Calculated properties

The (111) face of spinel cobalt chromite (half a plane of Cr termination above Co) was studied in r²SCAN+U, where its filled surface states above valence top equals 0.42 eV, its empty surface states below conduction bottom equals 1.38 eV and its tensile surface stress averaged over directions equals -0.7 N/m.

Within r2SCAN, the (011̄2) face of barium hexafluoroplatinate (R3̄m) (F termination above 2 F) is found to have a filled surface states above valence top of 0.67 eV, an empty surface states below conduction bottom of 0.11 eV and a tensile surface stress averaged over directions of 0.8 N/m.

Within r2SCAN, the (110) surface of ThO2 (Fm-3m) (ending in half a plane of ThO2 over ThO2) is found to have a filled surface states above valence top of 0.19 eV, an empty surface states below conduction bottom of 0.55 eV and a tensile surface stress averaged over directions of 1.8 N/m.

The (100) face of Tm₂OS₂ (P2₁/c) (S termination above Tm) was studied in r2SCAN (remark: 4f levels left out), where its filled surface states above valence top equals 0.56 eV and its tensile surface stress averaged over directions equals 0.5 N/m.

Within r2SCAN, the (01-11) surface of Ba6PtRu2O12Cl2 (P-3m1) (ending in O over Ba and BaO2Cl) is found to have a filled surface states above valence top of 0.26 eV and a tensile surface stress averaged over directions of 1.0 N/m.

Within r2SCAN, the (112̄0) face of 3R-LaCuO₂ (LaCuO₂ termination above LaCuO₂) is found to have a filled surface states above valence top of 0.40 eV, an empty surface states below conduction bottom of 0.11 eV and a tensile surface stress averaged over directions of -0.3 N/m.

Within r2SCAN, the (010) face of gunningite (ZnSO₄·H₂O) (2 O termination above 2 H) is found to have a filled surface states above valence top of 0.67 eV, an empty surface states below conduction bottom of 0.32 eV and a tensile surface stress averaged over directions of 1.7 N/m.

The (001) surface of Ba2ZnSi2O7 (C2/c) (ending in half a plane of ZnO over O) was studied in r2SCAN, where its filled surface states above valence top equals 0.25 eV, its empty surface states below conduction bottom equals 0.61 eV and its tensile surface stress averaged over directions equals 0.2 N/m.

Within r2SCAN, the (101) face of Ba₂Gd(BO₃)₂Cl (P2₁/m) (Cl termination above 2 O) is found to have a filled surface states above valence top of 0.33 eV and a tensile surface stress averaged over directions of 0.3 N/m.

Within r2SCAN, the (010) surface of TiNb2O7 (Cm) (ending in TiNb2O7 over TiNb2O7) is found to have a filled surface states above valence top of 1.41 eV and a tensile surface stress averaged over directions of 2.4 N/m.

Within r²SCAN+rVV10, the (001) face of KDy(C₂O₄)(SO₄)·H₂O (P2₁/c) (O termination above 2 H (out of DyH₂), O, S, 2 O, O, Dy (out of DyH₂) and O) (remark: 4f levels left out) is found to have a filled surface states above valence top of 1.02 eV, an empty surface states below conduction bottom of 0.15 eV and a tensile surface stress averaged over directions of 0.1 N/m.

The (100) face of GdMoO₄Cl (C2/m) (O termination above Cl and Mo) was studied in r2SCAN, where its filled surface states above valence top equals 0.64 eV and its tensile surface stress averaged over directions equals 1.0 N/m.

The (101) face of bismuth tantalate (Pnna) (Bi termination above O) was studied in r2SCAN, where its filled surface states above valence top equals 0.13 eV and its tensile surface stress averaged over directions equals 2.9 N/m.

Within r2SCAN, the (101) surface of Ba2CuWO6 (I4/mmm) (ending in half a plane of Cu over BaO2) is found to have a filled surface states above valence top of 0.13 eV, an empty surface states below conduction bottom of 0.72 eV and a tensile surface stress averaged over directions of -0.5 N/m.

Within r2SCAN, the (110) surface of CaSeO4 (Cmce) (ending in O over O and CaSe) is found to have a filled surface states above valence top of 0.26 eV and a tensile surface stress averaged over directions of 1.0 N/m.

The (101̄0) face of La₃AgSiS₇ (P6₃) (half a plane of Ag termination above S) was studied in r2SCAN, where its filled surface states above valence top equals 0.11 eV and its tensile surface stress averaged over directions equals 1.1 N/m.